DFT-r2SCAN predicts that orthorhombic BaMgZnV₂O₈ [#45] has a first-order pressure coefficient of the electronic gap of -2.8 meV/GPa, a calculated slope of Eg versus the natural logarithm of volume of 0.27 eV, a calculated volume deformation potential of the minimum direct band gap of 0.26 eV and a hydrostatic bulk modulus of 95.6 GPa.
DFT-r2SCAN predicts that orthorhombic Ba₄Ti₃O₁₀ (barium titanium oxide) [#42] has a first-order pressure coefficient of the electronic gap of -57.1 meV/GPa, a calculated slope of Eg versus the natural logarithm of volume of 5.85 eV, a calculated volume deformation potential of the minimum direct band gap of 8.16 eV and a hydrostatic bulk modulus of 103 GPa.
DFT-r2SCAN predicts that DyAgSe2 [I41md] (remark: 4f levels left out) has a first-order pressure coefficient of the electronic gap of 4.7 meV/GPa, a calculated slope of Eg versus the natural logarithm of volume of -0.25 eV and a hydrostatic bulk modulus of 53.7 GPa.
DFT-r2SCAN gives Y4Ga2O9 [P21/c] a first-order pressure coefficient of the electronic gap of 28.1 meV/GPa, a calculated slope of Eg versus the natural logarithm of volume of -3.46 eV, a calculated volume deformation potential of the minimum direct band gap of -3.46 eV and a hydrostatic bulk modulus of 123 GPa.